Simulation summary

## Zr5TaGe4 (P4/m, No. 83)
rVV10 results
remark: doubtful: the k-mesh, or the interpolation on it, may be too coarse
mean density of states in a window of roughly ±0.2 eV centred on E_F: 0.678 states/eV per atom

## Pd6BiAs (R-3m), +1.5% uniaxial strain along [0001]
MS1 results
mean density of states in a window of roughly ±0.2 eV centred on E_F: 0.631 states/eV per atom

## CoRhPt4 (Cmmm, No. 65)
TM results
mean density of states in a window of roughly ±0.2 eV centred on E_F: 1.075 states/eV per atom
near-E_F spin polarization: -9.46 %
max. atomic spin moment m_s: 2.093 μB

## Ba2SrIrSe6 (Fm-3m, No. 225)
DFT-HSE06 results
remark: doubtful: a missing or small moment may come from starting with too little spin, or none
mean density of states in a window of roughly ±0.2 eV centred on E_F: 1.099 states/eV per atom

## 3R-Nb2CS2, +1.6% [11-20] uniaxial strain
DFT (LDA) results
mean density of states in a window of roughly ±0.2 eV centred on E_F: 0.331 states/eV per atom

## Au2In (C2/m, No. 12)
DFT-r2SCAN results
mean density of states in a window of roughly ±0.2 eV centred on E_F: 0.253 states/eV per atom

## In2ZnSiO4 (C2/m, No. 12)
DFT-r2SCAN results
mean density of states in a window of roughly ±0.2 eV centred on E_F: 0.023 states/eV per atom

## TiAg3 (Fm-3m, No. 225)
DFT (LDA) results
mean density of states in a window of roughly ±0.2 eV centred on E_F: 0.822 states/eV per atom
mean Fermi velocity ⟨v_F⟩: 3.268 10⁵ m/s

## HfNi7 (P-6m2, No. 187), +2.4% [1-100]/[0001] shear strain
vdW-DF2 results
mean density of states in a window of roughly ±0.2 eV centred on E_F: 1.668 states/eV per atom
near-E_F spin polarization: -23.36 %
max. atomic spin moment m_s: 0.145 μB

## MnP-type NiSi (Pnma, No. 62)
DFT-PBEsol results
mean density of states in a window of roughly ±0.2 eV centred on E_F: 0.263 states/eV per atom

## ZrNbSe4 (P2/m, No. 10)
DFT-HSE06 results
mean density of states in a window of roughly ±0.2 eV centred on E_F: 0.289 states/eV per atom

## Pt4Cu3Ag2 (Imm2, No. 44), in the unit cell of Rh4Cu3Ag2
DFT-r2SCAN results
mean density of states in a window of roughly ±0.2 eV centred on E_F: 0.627 states/eV per atom

## MgCuZn2O4 (I-42m, No. 121), in the unit cell of MgCdZn2O4
DFT-PBEsol results
mean density of states in a window of roughly ±0.2 eV centred on E_F: 0.692 states/eV per atom
near-E_F spin polarization: -97.72 %
max. atomic spin moment m_s: 0.562 μB

## NiGaGe2O6 (R3, No. 146), in the unit cell of NiGaPb2O6
DFT-r2SCAN results
mean density of states in a window of roughly ±0.2 eV centred on E_F: 0.266 states/eV per atom
near-E_F spin polarization: 2.34 %
max. atomic spin moment m_s: 1.681 μB

## PtTi4Al5 (P4/m), -1.2% uniaxial strain along [001]
BLYP results
mean density of states in a window of roughly ±0.2 eV centred on E_F: 0.623 states/eV per atom

## HfTiTa2Si4 (Pmmm)
DFT-HSE06 results
mean density of states in a window of roughly ±0.2 eV centred on E_F: 0.334 states/eV per atom

## Mo3CrAl2C2 (P3m1, No. 156), +6.75% [1-100]/[11-20] shear strain
DFT-PBEsol results
mean density of states in a window of roughly ±0.2 eV centred on E_F: 0.695 states/eV per atom
elastic strain energy: 23.09 meV per atom
shear stress component: 8.402 GPa

## RePd5 (Cmmm, No. 65), (001) biaxial strain, ε = -2.4%
r²SCAN+SOC results
mean density of states in a window of roughly ±0.2 eV centred on E_F: 0.903 states/eV per atom
elastic strain energy: 16.48 meV per atom
⟨σ_∥⟩ (tension positive): -7.619 GPa

## Lu (P63/mmc), +0.75% uniaxial strain along [11-20]
DFT-r2SCAN results
mean density of states in a window of roughly ±0.2 eV centred on E_F: 1.645 states/eV per atom
mean Fermi velocity ⟨v_F⟩: 3.040 10⁵ m/s
elastic strain energy: 0.431 meV per atom
uniaxial tensile stress (negative in compression): 0.603 GPa

## RhAl7 (P-6m2, No. 187), external pressure of 10 GPa
TPSS results
mean density of states in a window of roughly ±0.2 eV centred on E_F: 0.338 states/eV per atom

## Pt2NiSi3 (R3m, No. 160), (11-20) biaxial strain, ε = -3%
DFT-PBEsol results
mean density of states in a window of roughly ±0.2 eV centred on E_F: 0.450 states/eV per atom
elastic strain energy: 13.58 meV per atom
⟨σ_∥⟩ (tension positive): -4.594 GPa

## MnCu4Al5 (P4/mmm, No. 123), (100) biaxial strain, ε = -2.25%
GAM results
mean density of states in a window of roughly ±0.2 eV centred on E_F: 0.343 states/eV per atom
near-E_F spin polarization: -14.06 %
max. atomic spin moment m_s: 2.527 μB

## Ru6AlSi (P4/mmm, No. 123)
DFT-r2SCAN results
mean density of states in a window of roughly ±0.2 eV centred on E_F: 1.540 states/eV per atom

## Ti3Ga3Al2 (Pmmm, No. 47)
DFT-r2SCAN results
mean density of states in a window of roughly ±0.2 eV centred on E_F: 0.491 states/eV per atom
Hill shear modulus: 80.57 GPa
VRH-averaged elastic modulus E: 196.9 GPa
VRH Poisson's ratio: 0.222
longitudinal wave velocity of the polycrystalline aggregate: 6.450 km s⁻¹
transverse elastic wave velocity in the polycrystal: 3.854 km s⁻¹